First-principles data

EuSrTi2O6 in I-42m, tetragonal
functional: HSE12s
net spin moment: 0.7 μ_B/atom

Pt2Si3 in P-3m1
functional: BLYP
atomic volume: 18 Å3/atom